{"formula": "C", "sg": "Fd-3m", "case": "substitutional Sn dopant neighboring a substitutional Mg dopant, charge +1, spin 1/2, about Cs symmetry, nucleus: C with 4 C at 1.52 to 1.55 Å, 4.76 Å from the atom with the most spin, mean of 2 alike", "xc": "HSE06", "¹³C hyperfine tensor eigenvalue with the smallest absolute value [MHz]": 4.37, "A(¹³C) principal value (second largest in magnitude) [MHz]": 4.50, "largest-magnitude principal value of the ¹³C hyperfine tensor [MHz]": 9.90, "core-polarization correction to the ¹³C Fermi-contact hyperfine coupling [MHz]": -1.83}
{"formula": "4H-SiC", "case": "Mg at the Si position neighboring C on the Si site, 4H polytype, charge -1, spin 1/2, on the quasi-cubic site of Si and the quasi-cubic site of Si, about C1 symmetry, nucleus: C with 3 Si at 1.82 to 1.83 Å and 1 Mg at 2.08 Å, 3.42 Å from the atom with the most spin", "xc": "HSE06", "remark": "rough, as it's sensitive to the k-mesh", "¹³C hyperfine tensor eigenvalue with the smallest absolute value [MHz]": 2.29, "A(¹³C) principal value (second largest in magnitude) [MHz]": 2.33, "largest-magnitude principal value of the ¹³C hyperfine tensor [MHz]": 11.2, "core-polarization correction to the ¹³C Fermi-contact hyperfine coupling [MHz]": -2.95}